Simulation summary

monoclinic hafnium dioxide (P2_1/c, #14), Ca-on-Hf substitution next to interstitial F, net spin 1 μB at charge -2 and 0 μB at charge -3, in a metastable form at charge -3 / DD-r2SCAN (remark: one charge is never the lowest (negative U); the host also self-traps holes; such barriers missed their lab check, and real ones can be far lower) / Marcus-theory energy barrier to hole capture, initial charge -3: 0.17 eV
monoclinic InGaZnO4 (IGZO) (P2/m, #10), Hf-on-In substitution next to a W-on-In substitution, with its cations ordered, on the In site with 6 O neighbours at a mean 2.19 Å and the In site with 6 O neighbours at a mean 2.19 Å, net spin 1 μB at charge +3 and 2 μB at charge +2, in a metastable form at charge +3 / DD-r2SCAN (remark: the pair isn't bound at some charges; such barriers missed their lab check, and real ones can be far lower) / Marcus activation energy for electron capture by the defect in charge state +3: 0.04 eV / Eb,p (classical, CC diagram, q = +2 before capture): 0.92 eV / Marcus-theory energy barrier to hole capture, initial charge +2: 0.73 eV
HfZrO4 (Pc), Au on Hf's site, net spin 1 μB at charge -4 and 0 μB at charge -5, in a metastable form at charge -4 / DD-r2SCAN (remark: one charge is never the lowest (negative U); it has rearranged away from the named sites; an unsure charge correction; the host also self-traps holes; such barriers missed their lab check, and real ones can be far lower) / Marcus-theory energy barrier to hole capture, initial charge -5: 1.91 eV
rutile titania (P4_2/mnm, #136), vacancy on the Ti sublattice, net spin 1 μB at charge -3 and 0 μB at charge -4 / HSE06 (remark: one charge is never the lowest (negative U); an unsure charge correction; depends on the cell's size; from an extrapolated curve; such barriers missed their lab check, and real ones can be far lower) / Marcus activation energy for electron capture by the defect in charge state -3: 0.44 eV
wurtzite aluminum nitride, Mg-on-Al substitution next to a vacancy on the Al sublattice, net spin 2 μB at charge -2 and 1 μB at charge -3 / r2SCAN (remark: the pair isn't bound at some charges; the carrier moves to other atoms on the way, and a lower barrier may exist; such barriers missed their lab check, and real ones can be far lower) / Marcus-theory energy barrier to hole capture, initial charge -3: 1.47 eV
bixbyite indium sesquioxide (Ia-3, #206), Na-on-In substitution, on the In site with 6 O neighbours at a mean 2.19 Å, net spin 1 μB at charge +1 and 0 μB at charge 0 / HSE06 (remark: the same atoms are lower as another defect; the carrier changes its orbital on the way; from an extrapolated curve; such barriers missed their lab check, and real ones can be far lower) / Marcus activation energy for electron capture by the defect in charge state +1: 0.33 eV
alpha-quartz silicon dioxide, Sn-on-Si substitution next to interstitial H, net spin 0 μB at charge +1 and 1 μB at charge 0 / DD-r2SCAN (remark: one vibration describes it poorly; such barriers missed their lab check, and real ones can be far lower) / Marcus-theory energy barrier to hole capture, initial charge 0: 1.47 eV
monoclinic gallia, Zr-on-Ga substitution next to a vacancy on the O sublattice, on the Ga site with 6 O neighbours at a mean 2.00 Å and the O site with 3 Ga neighbours at a mean 1.87 Å, net spin 0 μB at charge +1 and 1 μB at charge 0 / HISS (remark: the pair isn't bound at some charges; from an extrapolated curve; such barriers missed their lab check, and real ones can be far lower) / Marcus activation energy for electron capture by the defect in charge state +1: 0.12 eV
zincblende gallium(III) phosphide, Pt-on-Ga substitution, net spin 2 μB at charge +1 and 3 μB at charge 0 / HISS (remark: the spin is unsure; such barriers missed their lab check, and real ones can be far lower) / Marcus-theory energy barrier to hole capture, initial charge 0: 0.04 eV
4H-SiC (P63mc), Y on Si's site, on the quasi-cubic site of Si, net spin 1 μB at charge 0 and 0 μB at charge -1 / DD-r2SCAN (remark: such barriers missed their lab check, and real ones can be far lower) / Marcus activation energy for electron capture by the defect in charge state 0: 2.28 eV / Marcus-theory energy barrier to hole capture, initial charge -1: 0.13 eV
alpha-germanium, divacancy, net spin 2 μB at charge -2 and 1 μB at charge -3 / HSE06 (remark: the spin is unsure; a lower electronic state was found; less sure for a partly filled level; such barriers missed their lab check, and real ones can be far lower) / Marcus activation energy for electron capture by the defect in charge state -2: 0.24 eV / Marcus-theory energy barrier to hole capture, initial charge -3: 0.93 eV
A-type lanthanum(III) oxide, Fe-on-La substitution, net spin 5 μB at charge 0 and 4 μB at charge -1 / DD-r2SCAN (remark: the carrier changes its orbital on the way; one vibration describes it poorly; such barriers missed their lab check, and real ones can be far lower) / Marcus activation energy for electron capture by the defect in charge state 0: 0.08 eV
diamond cubic silicon (Fd-3m, #227), B substitutional next to a S substitutional, net spin 0 μB at charge +1 and 1 μB at charge 0 / HISS (remark: such barriers missed their lab check, and real ones can be far lower) / Marcus activation energy for electron capture by the defect in charge state +1: 0.21 eV
cubic diamond (carbon), Ag substitutional, net spin 2 μB at charge -1 and 1 μB at charge -2 / r2SCAN (remark: the spin is unsure; the carrier changes its orbital on the way; such barriers missed their lab check, and real ones can be far lower) / Marcus activation energy for electron capture by the defect in charge state -1: 0.27 eV
zincblende gallium(III) arsenide, Zn-on-Ga substitution next to a vacancy on the As sublattice, net spin 1 μB at charge +1 and 0 μB at charge 0, in a metastable form at charge 0 / HSE06 (remark: one charge is never the lowest (negative U); other motions may carry the capture; one vibration describes it poorly; from an extrapolated curve; such barriers missed their lab check, and real ones can be far lower) / Marcus activation energy for electron capture by the defect in charge state +1: 0.11 eV
tetragonal HfSiO4 (hafnium orthosilicate) (I4_1/amd, #141), Co-on-Hf substitution, net spin 6 μB at charge +1 and 5 μB at charge 0 / r2SCAN (remark: the same atoms are lower as another defect; the spin is unsure; one charge would lose its carrier to a band; depends on the cell's size; from an extrapolated curve; such barriers missed their lab check, and real ones can be far lower) / Marcus-theory energy barrier to hole capture, initial charge 0: 0.17 eV
α-gallium(III) nitride, B-on-Ga substitution next to a Be-on-Ga substitution, net spin 1 μB at charge 0 and 0 μB at charge -1 / HISS (remark: the pair isn't bound at some charges; from an extrapolated curve; such barriers missed their lab check, and real ones can be far lower) / Marcus activation energy for electron capture by the defect in charge state 0: 0.35 eV / Eb,p (classical, CC diagram, q = -1 before capture): 0.00 eV / Marcus-theory energy barrier to hole capture, initial charge -1: 0.01 eV
beta-silicon nitride, B-on-Si substitution next to a C-on-Si substitution, net spin 1 μB at charge 0 and 0 μB at charge -1, in a metastable form at charge -1 / HSE06 (remark: the pair isn't bound at some charges; such barriers missed their lab check, and real ones can be far lower) / Marcus-theory energy barrier to hole capture, initial charge -1: 0.15 eV
cubic yttrium(III) oxide (Ia-3, #206), Sb-on-Y substitution, on the Y site with 6 O neighbours at a mean 2.28 Å, net spin 0 μB at charge -2 and 1 μB at charge -3 / r2SCAN (remark: it has rearranged away from the named sites; one charge is never the lowest (negative U); one vibration describes it poorly; one charge would lose its carrier to a band; from an extrapolated curve; such barriers missed their lab check, and real ones can be far lower) / Marcus activation energy for electron capture by the defect in charge state -2: 0.48 eV
α-Al2O3 (R-3c), Nb on Al's site, net spin 0 μB at charge +2 and 1 μB at charge +1 / r2SCAN (remark: such barriers missed their lab check, and real ones can be far lower) / Marcus activation energy for electron capture by the defect in charge state +2: 1.98 eV / Eb,p (classical, CC diagram, q = +1 before capture): 0.77 eV / Marcus-theory energy barrier to hole capture, initial charge +1: 0.65 eV
monoclinic ZrO2 (P21/c), As on O's site, on the O site with 3 Zr neighbours at a mean 2.09 Å, net spin 0 μB at charge +3 and 1 μB at charge +2, in a metastable form at charge +3 / HISS (remark: it has rearranged away from the named sites; one charge is never the lowest (negative U); other motions may carry the capture; the host also self-traps holes; such barriers missed their lab check, and real ones can be far lower) / Marcus-theory energy barrier to hole capture, initial charge +2: 0.50 eV
cubic calcium fluoride, O-on-F substitution, net spin 1 μB at charge 0 and 0 μB at charge -1 / HSE06 (remark: from an extrapolated curve; such barriers missed their lab check, and real ones can be far lower) / Marcus activation energy for electron capture by the defect in charge state 0: 1.32 eV / Eb,p (classical, CC diagram, q = -1 before capture): 0.71 eV / Marcus-theory energy barrier to hole capture, initial charge -1: 0.61 eV
wurtzite ZnO (P63mc), As on O's site, net spin 2 μB at charge +1 and 1 μB at charge 0 / HSE06 (remark: such barriers missed their lab check, and real ones can be far lower) / Marcus activation energy for electron capture by the defect in charge state +1: 0.11 eV / Marcus-theory energy barrier to hole capture, initial charge 0: 0.18 eV